Calculated properties

amorphous In-Ga-Zn oxide (In:Ga:Zn = 1:1:2), nearest metal to an H on metal at interstitial H (charge -1) by r2SCAN (remark: such values missed their lab check; a learned potential made the glass; some sites include a lasting rearrangement of the glass; most sites probably have a lower form) -> mean abs(C_Q) of ⁷¹Ga for 5 sites with Ga as that atom 17.1 MHz, smallest magnitude of the ⁷¹Ga quadrupole coupling constant C_Q over 5 sites where the metal is Ga 16.0 MHz, max abs(C_Q) of ⁷¹Ga for 5 sites with Ga as that atom 19.6 MHz, 1σ scatter in the magnitude of C_Q(⁷¹Ga) over 5 sites occupied by Ga 1.5 MHz
melt-quenched amorphous InGaZnO₄ (quench rate 3 K/ps), metal atom (of those within 4 Å) whose 1s level changes most at interstitial H (charge +1) by LAK on r2SCAN geometries (remark: such values missed their lab check; a learned potential made the glass; some sites include a lasting rearrangement of the glass) -> mean abs(C_Q) of ⁷¹Ga for 5 sites with Ga as that atom 15.8 MHz, smallest magnitude of the ⁷¹Ga quadrupole coupling constant C_Q over 5 sites where the metal is Ga 3.3 MHz, max abs(C_Q) of ⁷¹Ga for 5 sites with Ga as that atom 33.8 MHz, 1σ scatter in the magnitude of C_Q(⁷¹Ga) over 5 sites occupied by Ga 11.5 MHz
amorphous InGaZnO_x (In/Ga/Zn molar ratio 1/3/2), metal with a share of the trapped electrons at an O vacancy (charge 0) by r2SCAN (remark: such values missed their lab check; a learned potential made the glass) -> max abs(C_Q) of ⁷¹Ga for 23 sites with Ga as that atom 28.9 MHz, 1σ scatter in the magnitude of C_Q(⁷¹Ga) over 23 sites occupied by Ga 6.4 MHz
non-crystalline Ga₂O₃, nearest metal to an H on metal at interstitial H (charge -1) by r2SCAN (remark: such values missed their lab check; a learned potential made the glass; some sites aren't minima in HSE06; some sites include a lasting rearrangement of the glass; most sites probably have a lower form) -> mean abs(C_Q) of ⁷¹Ga for 16 sites with Ga as that atom 25.2 MHz, smallest magnitude of the ⁷¹Ga quadrupole coupling constant C_Q over 16 sites where the metal is Ga 6.5 MHz, max abs(C_Q) of ⁷¹Ga for 16 sites with Ga as that atom 45.6 MHz, 1σ scatter in the magnitude of C_Q(⁷¹Ga) over 16 sites occupied by Ga 8.9 MHz, size of the quadrupole coupling C_Q of ⁷¹Ga (mean over the 9 sites where it's bonded to 3 O and 1 H) 25.0 MHz, size of the quadrupole coupling C_Q of ⁷¹Ga (mean over the 6 sites where it's bonded to 4 O and 1 H) 28.5 MHz
amorphous Ga-Zn oxide (Ga:Zn = 2:1), metal with a share of the trapped electrons at an O vacancy holding one H (charge -1; with two electrons trapped on metals) by r2SCAN (remark: such values missed their lab check; a learned potential made the glass; some sites include a lasting rearrangement of the glass; most sites are probably less stable than at charge +1) -> mean abs(C_Q) of ⁷¹Ga for 11 sites with Ga as that atom 22.9 MHz, smallest magnitude of the ⁷¹Ga quadrupole coupling constant C_Q over 11 sites where the metal is Ga 11.5 MHz, max abs(C_Q) of ⁷¹Ga for 11 sites with Ga as that atom 32.2 MHz, 1σ scatter in the magnitude of C_Q(⁷¹Ga) over 11 sites occupied by Ga 6.6 MHz
Ga-Zn-O in the amorphous phase (Ga:Zn at. ratio 5:1), metal with a share of the trapped electrons at an O vacancy (charge 0) by HSE06 on r2SCAN geometries (remark: such values missed their lab check; a learned potential made the glass) -> mean abs(C_Q) of ⁷¹Ga for 14 sites with Ga as that atom 23.8 MHz, smallest magnitude of the ⁷¹Ga quadrupole coupling constant C_Q over 14 sites where the metal is Ga 12.1 MHz, max abs(C_Q) of ⁷¹Ga for 14 sites with Ga as that atom 33.9 MHz, 1σ scatter in the magnitude of C_Q(⁷¹Ga) over 14 sites occupied by Ga 6.7 MHz, size of the quadrupole coupling C_Q of ⁷¹Ga (mean over the 11 sites where it's bonded to 3 O) 24.1 MHz, size of the quadrupole coupling C_Q of ⁷¹Ga (mean over the 3 sites where it's bonded to 4 O) 22.8 MHz
amorphous InGaZnO_x (In/Ga/Zn molar ratio 2/1/1), metal with a share of the trapped electrons at an O vacancy holding one H (charge -1; with two electrons trapped on metals) by HSE06 on r2SCAN geometries (remark: such values missed their lab check; a learned potential made the glass; some sites may ionize in a larger cell; some sites aren't minima in HSE06; some sites include a lasting rearrangement of the glass; most sites are probably less stable than at charge +1) -> mean abs(C_Q) of ⁷¹Ga for 7 sites with Ga as that atom 23.1 MHz, smallest magnitude of the ⁷¹Ga quadrupole coupling constant C_Q over 7 sites where the metal is Ga 8.8 MHz, max abs(C_Q) of ⁷¹Ga for 7 sites with Ga as that atom 40.1 MHz, 1σ scatter in the magnitude of C_Q(⁷¹Ga) over 7 sites occupied by Ga 9.7 MHz
amorphous InGaZnO_x (In/Ga/Zn molar ratio 3/2/1), metal atom (of those within 4 Å) whose 1s level changes most at interstitial H (charge +1) by HSE06 on r2SCAN geometries (remark: such values missed their lab check; a learned potential made the glass) -> mean abs(C_Q) of ⁷¹Ga for 4 sites with Ga as that atom 20.0 MHz, smallest magnitude of the ⁷¹Ga quadrupole coupling constant C_Q over 4 sites where the metal is Ga 14.6 MHz, max abs(C_Q) of ⁷¹Ga for 4 sites with Ga as that atom 30.1 MHz, 1σ scatter in the magnitude of C_Q(⁷¹Ga) over 4 sites occupied by Ga 7.0 MHz